Calculations on a near-interface C dangling bond with three Si back-bonds at SiO₂ on both polar faces of 4H-SiC, in model 3 (0.8 Å into the 4H-SiC from interface 2, the C face, (000-1), of 4H-SiC against SiO2, total charge 0, reaction: C• + H2 → C-H + H) with r2SCAN (remark: one path at one site in one model; the same calculation in HSE06 missed its lab check) yield an energy of the initial state relative to the neutral dangling bond alone and H2 in the gas of 0.18 eV, an energy of the transition state relative to the neutral dangling bond alone and H2 in the gas of 0.39 eV, an energy of the final state relative to the neutral dangling bond alone and H2 in the gas of 0.21 eV and a reaction energy from separated reactants to separated products of 0.20 eV.